Calculated properties

## KTlPo (F-43m, cubic)
PBE results
volume per atom: 47.0 Å3/atom